{"formula": "antiferrodistortive strontium titanium trioxide", "case": "Os replacing Ti, charge -1, spin 1/2, about C4h symmetry, nucleus: Ti with 6 O at 1.90 to 1.99 Å, 3.89 Å from the atom with the most spin, mean of 4 alike", "xc": "DD-PBE0 on HSE06 geometries", "remark": "some of the distortion may be the host's own", "spin density integrated over the atom's Voronoi cell [electrons]": 0.005}
{"formula": "beta-carborundum", "case": "Au replacing Si, 3C polytype, charge +1, spin 1, about C1 symmetry, nucleus: C with 3 Si at 1.86 to 1.90 Å and 1 Au at 2.10 Å, 3.46 Å from the atom with the most spin", "xc": "r²SCAN on HSE06 geometries", "remark": "the ground state is unsure", "spin density integrated over the atom's Voronoi cell [electrons]": 0.273}
{"formula": "zinc-blende gallium monoarsenide", "sg": "F-43m", "case": "Sn-N pair (Sn_Ga–N_As), charge 0, spin 1/2, about C3v symmetry, nucleus: Ga with 4 As at 2.45 to 2.47 Å, 5.95 Å from the atom with the most spin, mean of 3 alike", "xc": "DFT-HSE06", "spin density integrated over the atom's Voronoi cell [electrons]": 0.005, "site-projected net spin of s character (PAW sphere) [electrons]": 0.002, "net p-electron spin within the atom's projector augmented-wave sphere [electrons]": 0.003}
{"formula": "baddeleyite-type hafnium(IV) oxide", "case": "W-Sr pair (W_Hf–Sr_Hf), charge -1, spin 1/2, about C1 symmetry, nucleus: Hf with 7 O at 2.03 to 2.24 Å, 3.55 Å from the atom with the most spin", "xc": "r²SCAN on HSE06 geometries", "spin density integrated over the atom's Voronoi cell [electrons]": 0.001}
{"formula": "diamond-cubic germanium", "sg": "Fd-3m", "case": "O-S pair (O_i–S_Ge), at the measured lattice, charge +1, spin 1/2, about C1 symmetry, nucleus: Ge with 4 Ge at 2.44 to 2.45 Å, 6.11 Å from the atom with the most spin", "xc": "PBEsol on HSE06 geometries", "spin density integrated over the atom's Voronoi cell [electrons]": 0.018}
{"formula": "monoclinic zirconium(IV) oxide", "sg": "P21/c", "case": "Nb-F pair (Nb_Zr–F_O), charge 0, spin 1, on the O site with 3 Zr at a mean 2.09 Å, about C1 symmetry, nucleus: F with 2 Zr at 2.15 to 2.26 Å and 1 Nb at 2.22 Å, part of the defect, 2.22 Å from the atom with the most spin", "xc": "PBEsol on HSE06 geometries", "spin density integrated over the atom's Voronoi cell [electrons]": 0.057}
{"formula": "diamond cubic Si", "sg": "Fd-3m", "case": "Pt on Si's site next to interstitial Li, charge -1, spin 1, about Cs symmetry, nucleus: Pt with 4 Si at 2.32 to 2.35 Å and 1 Li at 2.45 Å, part of the defect and with the most spin", "xc": "DD-PBE0 on HSE06 geometries", "remark": "the ground state is unsure; sensitive to the k-mesh", "spin density integrated over the atom's Voronoi cell [electrons]": 0.438}
{"formula": "alpha-quartz SiO2", "sg": "P3221", "case": "B on Si's site next to interstitial Li, charge +1, spin 1/2, about C1 symmetry, nucleus: Si with 4 O at 1.60 to 1.63 Å, 3.45 Å from the atom with the most spin", "xc": "DD-PBE0 on HSE06 geometries", "spin density integrated over the atom's Voronoi cell [electrons]": 0.000}
{"formula": "HfSiO4", "sg": "I41/amd", "case": "Ti on Hf's site, charge -1, spin 1/2, about D2d symmetry, nucleus: Si with 4 O at 1.61 to 1.63 Å, 2.97 Å from the atom with the most spin, mean of 2 alike", "xc": "DFT-HSE06", "spin density integrated over the atom's Voronoi cell [electrons]": 0.000}
{"formula": "zinc-blende gallium monophosphide", "sg": "F-43m", "case": "Mg-Cd pair (Mg_Ga–Cd_Ga), charge -1, spin 1/2, about Cs symmetry, nucleus: P with 3 Ga at 2.33 to 2.35 Å and 1 Cd at 2.52 Å, 3.92 Å from the atom with the most spin", "xc": "DD-PBE0 on HSE06 geometries", "spin density integrated over the atom's Voronoi cell [electrons]": 0.131}
{"formula": "A-lanthanum sesquioxide", "case": "O-Y pair (O_i–Y_La), charge -1, spin 1/2, about Cs symmetry, nucleus: La with 7 O at 2.35 to 2.73 Å, 3.93 Å from the atom with the most spin", "xc": "r²SCAN on HSE06 geometries", "remark": "this charge is never the stable one", "spin density integrated over the atom's Voronoi cell [electrons]": 0.009}
{"formula": "wurtzite AlN", "sg": "P63mc", "case": "Be on Al's site next to a vacancy of Al, charge -1, spin 3/2, about Cs symmetry, nucleus: Al with 4 N at 1.87 to 1.91 Å, 1.87 Å from the atom with the most spin, mean of 2 alike", "xc": "r²SCAN on HSE06 geometries", "remark": "a state with opposed spins is lower; the ground state is unsure", "spin density integrated over the atom's Voronoi cell [electrons]": -0.001}
{"formula": "theta-aluminum(III) oxide", "case": "F-F pair (F_O–F_O), charge +1, spin 1/2, on the O site with 3 Al at a mean 1.83 Å and the O site with 3 Al at a mean 1.79 Å, about C1 symmetry, nucleus: F with 3 Al at 1.85 to 2.12 Å, part of the defect, 1.85 Å from the atom with the most spin", "xc": "r²SCAN on HSE06 geometries", "remark": "this charge is never the stable one", "spin density integrated over the atom's Voronoi cell [electrons]": 0.063}
{"formula": "B4 zinc monoxide", "case": "Sn-Ag pair (Sn_Zn–Ag_Zn), charge +2, spin 1/2, about C1 symmetry, nucleus: Ag with 4 O at 2.03 to 2.51 Å, part of the defect and with the most spin", "xc": "r²SCAN on HSE06 geometries", "spin density integrated over the atom's Voronoi cell [electrons]": 0.352}
{"formula": "bixbyite yttrium sesquioxide", "case": "N-Hf pair (N_O–Hf_Y), charge -1, spin 1/2, on the Y site with 6 O at a mean 2.28 Å, about C1 symmetry, nucleus: Y with 6 O at 2.25 to 2.38 Å, 3.8 Å from the atom with the most spin", "xc": "DFT-HSE06", "spin density integrated over the atom's Voronoi cell [electrons]": 0.129, "site-projected net spin of s character (PAW sphere) [electrons]": 0.005, "net p-electron spin within the atom's projector augmented-wave sphere [electrons]": 0.019, "Nd↑ − Nd↓ in the atom's PAW sphere [electrons]": 0.060, "Nf↑ − Nf↓ in the atom's PAW sphere [electrons]": 0.004}
{"formula": "rutile tin(IV) oxide", "sg": "P42/mnm", "case": "Zn replacing Sn, charge +1, spin 3/2, about Cs symmetry, nucleus: Sn with 6 O at 2.01 to 2.15 Å, 2.15 Å from the atom with the most spin, mean of 2 alike", "xc": "r²SCAN on HSE06 geometries", "remark": "a lower, rearranged state exists", "spin density integrated over the atom's Voronoi cell [electrons]": -0.008}
{"formula": "bixbyite In2O3", "sg": "Ia-3", "case": "Os on In's site, charge +3, spin 1, on the In site with 6 O at a mean 2.19 Å, about C2 symmetry, nucleus: Os with 6 O at 1.85 to 2.08 Å, part of the defect and with the most spin", "xc": "r²SCAN on HSE06 geometries", "spin density integrated over the atom's Voronoi cell [electrons]": 1.230}
{"formula": "wurtzite gallium mononitride", "sg": "P63mc", "case": "P-Mn pair (P_N–Mn_Ga), charge 0, spin 2, about C3v symmetry, nucleus: Ga with 4 N at 1.93 to 1.98 Å, 2.86 Å from the atom with the most spin, mean of 3 alike", "xc": "DD-PBE0 on HSE06 geometries", "spin density integrated over the atom's Voronoi cell [electrons]": 0.004}
{"formula": "zinc-blende indium monophosphide", "case": "Au replacing In, charge +1, spin 3/2, about Td symmetry, nucleus: P with 4 In at 2.56 Å, 10.54 Å from the atom with the most spin, mean of 12 alike", "xc": "r²SCAN on HSE06 geometries", "remark": "the ground state is unsure", "spin density integrated over the atom's Voronoi cell [electrons]": 0.012}